Simulation summary

## HfSi in Cmcm, No. 63
rev-vdW-DF2 results
remark: doubtful: it includes the strain energy of another functional's geometry
formation energy: -0.82 eV atom⁻¹
measured: HfSi (Pnma): formation enthalpy -142 kJ/mol (298 K)

## W3Ta2Mo in Amm2, No. 38
TPSS results
remark: doubtful: it includes the strain energy of another functional's geometry
formation energy: -0.12 eV atom⁻¹

## BaPbHgO2Br2 in Cm
r²SCAN results
formation energy: -1.68 eV atom⁻¹

## LaGa2Al2 in I4/mmm
SCAN results
remark: doubtful: it includes the strain energy of another functional's geometry
formation energy: -0.56 eV atom⁻¹

## HfNa2Cs2Te4 in C222, No. 21
r²SCAN+D3(BJ) results
formation energy: -1.18 eV atom⁻¹

## NiPdIn2 in P4/mmm, No. 123
r²SCAN results
formation energy: -0.31 eV atom⁻¹

## Sn3WS5Se3 in Pm, No. 6
BEEF-vdW results
remark: doubtful: it relaxed to a cell whose proportions differ from the given one's by over 8%
formation energy: -0.37 eV atom⁻¹

## GaZnPt in P-62m, No. 189
LAK results
remark: doubtful: it includes the strain energy of another functional's geometry
formation energy: -0.50 eV atom⁻¹

## MgAgInSn in P3m1
HSE06 results
formation energy: -0.02 eV atom⁻¹

## Ag2GeSeTe in P21/m
r²SCAN results
formation energy: -0.07 eV atom⁻¹

## Sn2S3Se in Imm2
PBEsol results
formation energy: -0.42 eV atom⁻¹

## ScZrAl in P4/nmm
optB86b-vdW results
formation energy: -0.32 eV atom⁻¹

## Li2InAlSe4 in I-42m
r²SCAN+D3(BJ)-ATM results
formation energy: -1.15 eV atom⁻¹

## ZnRuYSi2 in I-4m2, No. 119
r²SCAN results
formation energy: -0.66 eV atom⁻¹

## InHgBi2P2 in Pm
SOGGA results
formation energy: 0.09 eV atom⁻¹

## PdIrTa6 in I4/mmm, No. 139
HSE06 results
formation energy: -0.31 eV atom⁻¹

## In2CuAgSe4 in I-42m, No. 121
PET-OMat-S (machine-learned potential) results
formation energy: -0.43 eV atom⁻¹

## IrSnNaH6 in P3m1, No. 156
PET-MAD-S 1.6 (machine-learned potential) results
formation energy: -0.09 eV atom⁻¹

## Pd6Cd3MgSi2 in R3m, No. 160
r²SCAN+rVV10 results
remark: doubtful: it includes the strain energy of another functional's geometry
formation energy: -0.53 eV atom⁻¹

## Ga3B2As5 in R3m, No. 160
optB86b-vdW results
remark: doubtful: it includes the strain energy of another functional's geometry
formation energy: -0.01 eV atom⁻¹

## PdCuNiSn2 in P3m1
optB86b-vdW results
formation energy: -0.19 eV atom⁻¹

## Rh3InSrBaO8 in R3m, No. 160
LDA results
remark: doubtful: it includes the strain energy of another functional's geometry
formation energy: -1.72 eV atom⁻¹

## ZnPtSr2N in P4/mmm, No. 123
MACE-MPA-0 (machine-learned potential) results
formation energy: -0.46 eV atom⁻¹

## CdSr3S4 in Pm-3m, No. 221
r²SCAN results
formation energy: -1.99 eV atom⁻¹